According to SevenNet-0 (machine-learned potential), Hf2TaGe2 in P4/mbm has a Voigt–Reuss–Hill shear modulus of 45.38 GPa, a Young's modulus E in the Hill approximation of 124.0 GPa, a C11 of 221.4 GPa, a C12 of 126.6 GPa, a C13 of 123.8 GPa and a C33 of 204.5 GPa.